isolated system of one neutral sodium atom and one neutral phosphorus atom, lowest-lying state found, central collision (b = 0), energy in the centre-of-mass frame by scalar-relativistic CCSD(T) (remark: not checked against measurements) → distance of closest approach at 1000 eV 0.363 Å, distance of closest approach at 3000 eV 0.2232 Å